First-principles data

decomposition step of surface-bound cyclic CH₂CH₂CH₂CH₂CH₂CH₂ to cyclic CH₂CH₂CH₂CH₂CH₂CH plus adsorbed H on Ir(100)
functional: RPBE//rev-vdW-DF2
remark: not checked against measurements
ΔE of reaction with adsorbates at infinite separation: 0.05 eV

a free-standing (-111) film of 6 cation layers cut from monoclinic (P21/c) Hf0.5Zr0.5O2, Hf and Zr in alternate planes, with 2 H2O taken up on each face, doped with 1 Sr for Hf and 1 O vacancy per 44 Å² cell, dopants in the middle layers
functional: r2SCAN on r2SCAN+rVV10 geometries
remark: not checked against measurements; sensitive to the arrangement of H; its sign can depend on which middle layer the dopants took
doping-induced change in the vacuum-level step (face with the higher undoped vacuum level minus face with the lower): -0.11 eV

inward transport of atomic fluorine at the ZrSi₂ (021) facet terminated by silicon, axes c < a < b, 1.6 F atoms/nm², from its most stable site up to 2.58 Å deep to that 2.58 to 5.16 Å deep
functional: r2SCAN+rVV10 on rescaled rev-vdW-DF2 geometries
remark: not checked against measurements; the saddle leads to a state with a displaced host atom
overall energy barrier without zero-point correction: 0.82 eV

fluorinated α-Al₂O₃(0001) with 10.2 F/nm², top Al atom (originally bonded to 3 F and 3 O) carrying 1 TMEDA (TMEDA = tetramethylethylenediamine), in a rebuilt form of the surface, 1.37 nm² cell
functional: r2SCAN+rVV10
remark: the surface has many rebuilt forms, and lower ones may exist
Al atom outward displacement: 0.11 Å

HCOOH adsorbed on the (0001) surface of ruthenium precovered with 0.6 p-cymene per nm², 1.59 nm² cell, cymene: p-cymene
functional: r2SCAN+rVV10//rev-vdW-DF2
remark: the same calculation in rev-vdW-DF2 missed its lab check on clean surfaces
energy of adsorption (negative = exothermic): -0.97 eV

unpassivated MgO(100) surface, reaction Mg* + 2 HCl(g) + 2 N2H4(g) → Mg vacancy holding 2 H + MgCl2(N2H4)2(g) at a top Mg atom (originally bonded to 5 O), 1.41 nm² cell
functional: rev-vdW-DF2//r2SCAN+rVV10
remark: not checked against measurements
overall reaction energy, normalized per atom removed: -1.49 eV

SiO₂(101) (α-cristobalite, single SiOH: 4.9 nm⁻²), C atom (in C5CrO5; bonded to O and Cr; C-O 1.15 Å, C-Cr 1.89 Å; one of 4 alike) of the adsorbed product of the step Cr(CO)6 → Cr(CO)5* + CO, coverage 0.61 per nm²
functional: r2SCAN on r2SCAN+rVV10 geometries
remark: the product may have lower forms; less sure, as electrons probably drifted into a level that the hole pulls down
Bader charge on C in the core-hole state, including the charge of the hole: 0.36 e
core-hole-induced increase in the adsorbate's Bader electron count (overestimates CT): 0.08

gaseous ZnEt(vinyl), name: ethyl(vinyl)zinc
functional: G0W0@ωB97X-D3(BJ)//ωB97X-D3(BJ)
remark: not checked against measurements
IE of occupied level 14, numbered from the top with degenerate levels merged: 23.6 eV
IE of occupied level 15, numbered from the top with degenerate levels merged: 23.7 eV

amorphous InZnO_x (In/Zn = 1/5), In atom (bonded to 5 O at 2.08 to 2.28 Å), defect-free, quenched sample 3
functional: r2SCAN
remark: such values missed their lab check, which had only other elements; a learned potential made the glass
¹¹⁵In nuclear quadrupole coupling constant (C_Q): 350 MHz
quadrupolar asymmetry parameter ηQ: 0.67

amorphous HfO2 with 6.7 F per nm², F atom (bonded to Hf of the surface; one of 2 alike) of reacted NF3 (split into NO (with O from the slab, with no bond to the surface) and 3 × F (on Hf)), coverage 0.84 per nm²
functional: HSE06 ΔSCF on r2SCAN+rVV10 geometries
remark: not checked against measurements; one small patch, and a learned potential made the glass; the surface is metastable, as it has a lower form; other products may be lower
F 1s core-level shift (CLS) from the line of F bound to N in gas-phase NF₃: -4.92 eV

ZnO, nitrogen–vacancy complex (NO–VZn), net spin 2 μB at charge -1 and 1 μB at charge -2
functional: HISS
remark: one charge is never the lowest (negative U); such barriers missed their lab check, and real ones can be far lower
classical e⁻ capture barrier (CCD curve crossing, q_initial = -1): 0.01 eV
Eb (Marcus), electron capture, q = -1: 0.04 eV
Marcus barrier for valence-band hole capture by the -2 charge state: 0.19 eV

amorphous In-Ga-Zn-O (In:Ga:Zn = 1:1:2), O atom (bonded to 1 In, 1 Ga and 1 Zn at 1.82 to 2.12 Å), defect-free, quenched sample 8
functional: r2SCAN
remark: such values missed their lab check; a learned potential made the glass
nuclear quadrupole coupling constant C_Q of ¹⁷O: 5.37 MHz
quadrupolar asymmetry parameter ηQ: 0.46

SiH₃CH₃* → CH₃* + SiH₃* on silicon-terminated tetragonal MoSi₂(112) with 16.9 preadsorbed F/nm², 1.24 nm² cell
functional: optB88-vdW//rev-vdW-DF2
remark: the same calculation in rev-vdW-DF2 missed its lab check on clean surfaces' barriers; the layer has a lower arrangement that the search missed; the surface itself rearranges; the layer rearranges into a higher form than its reference, and a lower one may exist; may include a further rebuilding of the surface
saddle-point energy with respect to the gaseous reactant: 3.09 eV

the reaction Ni(iPr-amd)2* → Ni(iPr-amd)* + iPr-amd* on Ni/Si-terminated NiSi(111) precovered with 0.6 iPr-amd per nm², 1.54 nm² cell, iPr-amd: N,N'-diisopropylacetamidinate
functional: harmonic transition-state theory on optB88-vdW//rev-vdW-DF2
remark: the same calculation in rev-vdW-DF2 missed its lab check on clean surfaces' barriers; the surface itself rearranges; the layer rearranges into a higher form than its reference, and a lower one may exist; DFT didn't follow the whole path; may be too fast, as any rise to the separated fragments isn't counted
log10 of the rate constant of the forward reaction in s⁻¹ at 200 °C: 1.5
log10 of the rate constant of the forward reaction in s⁻¹ at 300 °C: 3.6
log10 of the rate constant of the forward reaction in s⁻¹ at 400 °C: 5.1
log10 of the unblocked reaction probability per gas-surface encounter at 300 °C (no blocking by the layer): 0.0

free-standing α-Al₂O₃ in the corundum structure (R3̄c, (0001) slab, thickness = 7 cation layers), indexed on a 4.8 × 4.8 × 13.0 Å cell, 2×2 cell, bare, doped with 1 Ga for Al per 78 Å² cell, dopants in the middle layers
functional: PBEsol on r2SCAN+rVV10 geometries
remark: not checked against measurements
solution energy (taking up β-Ga2O3 and giving off corundum): 0.178 eV per Ga
absolute change in vacuum-level offset upon doping: 0.08 eV

Ti₂AlC [P6₃/mmc, No. 194], MAX-phase structure, in tension along [2-1-10], other stresses relaxed
functional: r2SCAN
lateral strain ε_lat normal to the plane containing the load axis and [0001] at 15% longitudinal tensile strain: -2.6 %
lateral strain ε_lat normal to the plane containing the load axis and [0001] at 17.5% longitudinal tensile strain: -3.2 %
lateral strain ε_lat normal to the plane containing the load axis and [0001] at 20% longitudinal tensile strain: -4.1 %
lateral strain ε_lat normal to the plane containing the load axis and [0001] at 21.2% longitudinal tensile strain: -5.0 %
lateral strain ε_lat normal to the plane containing the load axis and [0001] at 22.5% longitudinal tensile strain: -7.8 %

amorphous InGaZnO4 (cooled at 270 K/ps), H atom (of a hydroxyl; nearest O at 0.979 and 2.06 Å; its O has Zn at 1.94 Å (which has 4 O), Zn at 2.03 Å (4 O), In at 2.49 Å (4 O)) at interstitial H (charge -1; as a hydroxyl; nearest metals Zn at 2.3 Å, Zn at 2.4 Å, In at 3.0 Å, Ga at 3.0 Å and In at 3.0 Å)
functional: HSE06 on r2SCAN geometries
remark: such values missed their lab check, which had only other elements; a learned potential made the glass; metals trap two of the electrons, and in HSE06 such forms are almost never as stable as charge +1
²H quadrupole coupling C_Q (eQV_zz/h): 0.259 MHz
quadrupolar asymmetry parameter ηQ: 0.02

β-Si₃N₄, silicon-site phosphorus (PSi), charge -3, P relaxed off the site, like an interstitial beside a vacancy
functional: PBEsol (partly with r2SCAN force constants) + T-matrix
remark: not checked against measurements; the defect's scattering is probably a little low; a charged defect's resonance can depend on the cell's size; this method makes the pure crystal's conductivity far too high
lowest phonon scattering resonance frequency (sharp or broad) from phase-shift analysis: 4.4 THz

AlSb, aluminum-site tantalum (TaAl), neutral, 2 unpaired electrons, 1e20 defects/cm³
functional: PBEsol (partly with r2SCAN force constants) + T-matrix and Boltzmann transport
remark: the same calculation in r2SCAN missed its lab check; leaves out scattering by the defect's spin or reorientation
lattice thermal conductivity at 300 K with defect scattering from the mass difference only: 20.3 W/(m·K)
κL (300 K, defect IFC perturbation only): 25.7 W/(m·K)

IrSi [Pnma, No. 62], vacancy-mediated migration of bismuth, on Si's site, paired with a vacancy of Si, axes b < a < c
functional: optB86b-vdW on r2SCAN geometries
remark: the same calculation in r2SCAN missed its lab check; an upper bound
activation energy for diffusion with a frozen-in vacancy concentration: 0.89 eV

amorphous InGaO_x (In/Ga = 1/2), In atom (bonded to 5 O; 3.87 Å from the defect) at an O vacancy holding one H (charge -1; as H on metal; the missing O was bonded to 3 Ga; nearest metals Ga at 1.6 Å, In at 2.2 Å, Ga at 2.3 Å, Ga at 2.9 Å and Ga at 3.4 Å)
functional: r2SCAN
remark: not checked against measurements; a learned potential made the glass; metals trap two of the electrons, and in HSE06 such forms are almost never as stable as charge +1; without the cell's charged background, about 0.2 eV higher per unit of positive charge; with the core hole its sign may differ
initial-state In 1s core-level shift (CLS) from the mean In binding energy in the defect-free film: 0.29 eV
initial-state In 1s core-level shift (CLS) from the same atom's binding energy in the pristine structure: 0.06 eV

transfer of the cyclic ligand from Ni(cyclo[C(CHCH₃)CHCHCHCH])* to the Al-terminated Ni₂Al₃(101̄1) surface, leaving a bare Ni adatom
functional: harmonic transition-state theory on r2SCAN+rVV10//rev-vdW-DF2
remark: the same calculation in rev-vdW-DF2 missed its lab check on barriers; the surface itself rearranges
log10 of the rate constant of the forward reaction in s⁻¹ at 200 °C: -3.2
log10 of the rate constant of the forward reaction in s⁻¹ at 300 °C: -0.4
log10 of the rate constant of the forward reaction in s⁻¹ at 400 °C: 1.5

amorphous In-Ga-Zn-O (In:Ga:Zn = 10:1:1), O atom (bonded to 3 In and 1 Zn; 3.10 Å from the defect) at an O vacancy (charge +2; the missing O was bonded to 2 In and 1 Ga; nearest metals Ga at 1.3 Å, In at 2.4 Å, In at 2.5 Å, Zn at 2.9 Å and In at 3.3 Å)
functional: r2SCAN
remark: not checked against measurements; a learned potential made the glass; includes a lasting rearrangement of the glass; without the cell's charged background, about 0.2 eV higher per unit of positive charge; with the core hole its sign may differ
initial-state O 1s core-level shift (CLS) from the mean O binding energy in the defect-free film: 0.04 eV
initial-state O 1s core-level shift (CLS) from the same atom's binding energy in the pristine structure: 0.21 eV

Si, gold–sodium complex (Au_Si–Naᵢ), charge -1, spin 1/2, about C1 symmetry, nucleus: Na with 9 Si at 2.52 to 2.78 Å and 1 Au at 2.57 Å, part of the defect, 2.77 Å from the atom with the most spin
functional: r2SCAN on HSE06 geometries
remark: the isotropic part lacks core polarization
isotropic hyperfine constant A_iso of ²³Na: -1.18 MHz
anisotropic ²³Na hyperfine constant b (A∥ = a + 2b): 1.44 MHz

near-interface oxygen vacancy in a-HfO₂/a-SiO₂, structural model 2, 1.2 Å into the amorphous SiO2 from interface 1, total charge 0, reaction: Si-Si + HF → Si-F + H-Si
functional: HSE06
remark: one path at one site in one model; an end point may not be fully relaxed; may include a change elsewhere in the stack; the reactants have a lower arrangement; not checked against measurements
forward reaction barrier: 1.70 eV

first intermediate in the aqueous cleavage of the Si-N bond of SiCl(OH)2-NHSiH3 (a cluster model of nitride with leftover Cl) by HF with H3PO4, 3 further explicit waters, etchant at 1 mol/L, its parts already together, associative path; at this point: adduct
functional: B3LYP-D4/C-PCM
distance between the central Si and the leaving N: 1.758 Å

otherwise H-terminated 3C-SiC(001)-(2×1) surface, reaction NH3(g) → NH2* + H* (dissociative adsorption) at the two atoms of one dimer (bare Si and bare Si), 1.52 nm² cell
functional: r2SCAN+rVV10
ΔE_ZPE of the intrinsic activation barrier (adsorbed state → TS): -0.20 eV
zero-point energy correction to the transition-state energy relative to the separated reactants: -0.04 eV
ZPE shift of the initial-state adsorption energy (before reaction): 0.16 eV
change in zero-point energy from the separated reactants to the product: 0.03 eV

gaseous SnHEt3, name: triethylhydridotin
functional: G0W0@ωB97X-D3(BJ)//ωB97X-D3(BJ)
remark: not checked against measurements
IE of occupied level 2, numbered from the top with degenerate levels merged: 10.4 eV
IE of occupied level 3, numbered from the top with degenerate levels merged: 12.5 eV
IE of occupied level 4, numbered from the top with degenerate levels merged: 12.9 eV
IE of occupied level 5, numbered from the top with degenerate levels merged: 13.7 eV
IE of occupied level 6, numbered from the top with degenerate levels merged: 14.5 eV
IE of occupied level 7, numbered from the top with degenerate levels merged: 15.1 eV

amorphous In-Ga-Zn-O (In:Ga:Zn = 1:3:2), O atom (bonded to 2 Ga and 2 Zn; to 1 In, 2 Ga and 1 Zn without the defect; 3.08 Å from the defect) at interstitial H (charge -1; as H on metal; nearest metals In at 1.8 Å, In at 2.3 Å, Ga at 2.4 Å, Ga at 2.7 Å and Ga at 3.1 Å)
functional: HSE06 on r2SCAN geometries
remark: such values missed their lab check; a learned potential made the glass; usually not the lowest form at this charge; includes a lasting rearrangement of the glass
nuclear quadrupole coupling constant C_Q of ¹⁷O: -3.57 MHz

NiSi₂, non-close-packed step running along [112̄] on the (111) surface, fluorite structure, unreconstructed, terrace ending in a whole Si-Ni-Si layer, one layer high, from the vicinal (375) surface with terraces 9.5 Å wide, second lowest-energy edge termination in PBEsol at midway chemical potentials, whose least coordinated atom is Si with 5 neighbours, stoichiometric, mean over the Ni atoms with 7 neighbours within 2.80 Å
functional: PBEsol
atomic shift from the bulk-truncated position perpendicular to the vicinal plane (positive toward the vacuum): -0.01 Å
mean bond strain with respect to the bulk crystal: -0.2 %
centre of the occupied d band (εd − EF): -3.10 eV

amorphous In-Ga-Zn oxide (In:Ga:Zn = 1:3:6), H atom (neighbours Zn at 1.65 Å (which has 4 O), Zn at 1.70 Å (3 O); nearest O at 2.32 and 2.54 Å) at interstitial H (charge -1; as H on metal; nearest metals Zn at 1.7 Å, Zn at 1.7 Å, Ga at 2.9 Å, Zn at 3.1 Å and Ga at 3.4 Å)
functional: r2SCAN
remark: such values missed their lab check, which had only other elements; a learned potential made the glass; usually not the lowest form at this charge; the sign means little, as η is near 1
²H quadrupole coupling C_Q (eQV_zz/h): 0.042 MHz
quadrupolar asymmetry parameter ηQ: 0.97

amorphous In-Ga-Zn-O (In:Ga:Zn = 5:1:6), O atom (bonded to 2 In, 1 Ga and 1 Zn; to 2 In and 2 Zn without the defect; 3.14 Å from the defect) at an O vacancy holding two H (charge +2; as one H on metal and a hydroxyl; the missing O was bonded to 2 In and 1 Ga; nearest metals Ga at 1.8 Å, In at 2.3 Å, In at 2.4 Å, Zn at 3.4 Å and Zn at 3.7 Å)
functional: r2SCAN
remark: not checked against measurements; a learned potential made the glass; without the cell's charged background, about 0.2 eV higher per unit of positive charge; with the core hole its sign may differ
initial-state O 1s core-level shift (CLS) from the mean O binding energy in the defect-free film: 0.41 eV
initial-state O 1s core-level shift (CLS) from the same atom's binding energy in the pristine structure: 0.14 eV